{"compound": "Sr2Mn4Si3Ge", "space_group": "#38", "method": "PBEsol", "alloy formation enthalpy from the I4/mmm parent compounds SrMn2Ge2 and SrMn2Si2 [meV/atom]": -0.943, "Poisson's ratio νH in the Hill approximation": 0.204, "polycrystalline longitudinal elastic wave velocity vl [km/s]": 5.505, "polycrystalline transverse sound velocity [km/s]": 3.356, "elastic-constant Debye temperature TD [K]": 427.2}
{"compound": "kotulskite (PdTe)", "space_group": "P63/mmc", "system": "(10-10) surface, 14.4 Å film", "method": "r2SCAN", "workfunction [eV]": 4.93}
{"compound": "Ta2W3", "system": "(001) thin film, approximately 8 Å thick, {100} in cubic notation, with molybdenum replacing the outermost tungsten", "method": "HSE12s", "calculated electronic band gap [eV]": 0.00}
{"compound": "RhCu3Ga3(0001) surface", "space_group": "#176", "system": "4.1 Å thick", "method": "HISS", "electronic density of states near the Fermi level (within about 0.2 eV) [states/eV per atom]": 0.641}
{"compound": "Mg2Mn2TeSe3", "space_group": "#42", "method": "PBEsol", "remark": "not the ground state", "reciprocal of the direction-averaged inverse hole effective mass [m0]": 0.354, "arithmetic mean of the Voigt and Reuss shear moduli [GPa]": 12.88, "Hill-averaged Young's modulus [GPa]": 35.52, "maximum phonon frequency at Γ (simulation cell) [cm⁻¹]": 280.1, "largest atomic spin magnetic moment [μB]": 4.267, "magneto-crystalline anisotropy energy per atom (positive values indicate an easy axis) [meV/atom]": 0.038}
{"compound": "Fe8Pt6CoPd", "space_group": "#2", "method": "HSE06", "remark": "doubtful: the cells may differ in a second way, such as a distortion that only some of them made, so their differences needn't come from the stated change", "electronic density of states near the Fermi level (within about 0.4 eV) [states/eV per atom]": 0.217, "near-EF spin polarization [%]": -21.01}
{"compound": "CaMg8Al4", "space_group": "#12", "system": "neutral Ca_{i} center, 26-atom cell, μi = μi(pure element)", "method": "r2SCAN", "defect formation energy [eV]": 2.16}
{"compound": "Sm2CN2O2", "space_group": "#164", "method": "r2SCAN", "remark": "doubtful: it includes the strain energy of another functional's geometry", "E_form [eV atom⁻¹]": -2.17}
{"compound": "MgLaRh4", "space_group": "F-43m", "method": "HSE03", "electronic density of states near the Fermi level (within about 0.4 eV) [states/eV per atom]": 0.726}
{"compound": "Mg3Au2Ge4", "space_group": "#12", "method": "PBEsol", "length of lattice vector a [angstrom]": 10.91, "lattice parameter b [angstrom]": 4.188, "c-axis length [angstrom]": 8.504, "theoretical density [g cm⁻³]": 7.383, "avg. NN distance rNN [angstrom]": 2.646, "β (conventional cell) [°]": 118.8}
{"compound": "GaAl2As3(010) surface", "space_group": "#31", "system": "12.1 Å thick", "method": "HSE06", "calculated electronic band gap [eV]": 1.55}
{"compound": "Li2SeI6", "space_group": "#148", "system": "nanosheet, 1-layer-thick film", "method": "MACE-MPA-0+D3(BJ) (machine-learned potential)", "cleavage energy Ecl [J/m²]": 0.21}
{"compound": "AuInCr4S8", "space_group": "F-43m", "system": "neutral Au-on-Cr antisite, 28-atom cell", "method": "r2SCAN", "remark": "doubtful: the moment doesn't fit the electron count, so bands are partly filled on this k-mesh", "total magnetization of the cell [μB]": 19.12, "largest atomic spin magnetic moment [μB]": 2.904}
{"compound": "HfWSi(100) surface", "space_group": "#62", "system": "3.4 Å thick", "method": "PBEsol", "specific surface energy [J/m²]": 3.09}
{"compound": "scandium sesquisulfide(010) surface", "space_group": "#15", "system": "10.8 Å thick", "method": "HSE06", "avg. NN distance rNN [angstrom]": 2.469, "distance between the top and bottom atomic planes of the slab [angstrom]": 9.132, "smallest interatomic separation [angstrom]": 2.399}
{"compound": "Au5Ag2", "space_group": "#15", "method": "r2SCAN", "calculated electronic band gap [eV]": 0.00}